DFT results

According to HSEsol, the (11-20) surface plane of ordered ZnSe0.5Te0.5 [P3m1, #156] (4.1 Å thick) has an E_vac − E_CBM of 2.79 eV.
According to DFT-PBE, the (110) surface of BN [F-43m] (10.3 Å film) has an E_vac − E_CBM of 4.15 eV. As measured, BN (cubic, F-43m) has an electron affinity of -0.3 eV.
According to DFT-HSE06, a sheet of TiPBr [P3m1] (1 layer) (remark: doubtful) has an E_vac − E_CBM of 3.82 eV.
At the r2SCAN+D3(BJ) level, a two-dimensional (2D) nanosheet of BiSbSe2Te [R3m, #160] (2-layer slab) (remark: doubtful) shows an E_vac − E_CBM of 4.69 eV.